Q: What does a mean-field microkinetic model on optB88-vdW//rev-vdW-DF2 (worse than guessing on published processes) give for thermal ALD of Cu on Cu(111) from [CuI]3, then N2H4 (doses: 10 Pa for 2 s then 100 Pa for 10 s, with 5 s purges) (remark: this model missed its lab check; growth may be false or begin too cold, as the functionals may put it too far downhill; no growth of Cu)?
A: The net GPC (Cu, 100 °C) is 0.00 atoms/nm² and the net GPC (Cu, 200 °C) is 0.00 atoms/nm².